Computed values

Crystal	Space group	Method	Nearest neighbours (As–O) [Å]	Nearest neighbours (Cr–O) [Å]	Nearest neighbours (Zn–O) [Å]
ZnCrAs₂O₇	P2₁/c, No. 14	r²SCAN+U	1.65	2.00	2.03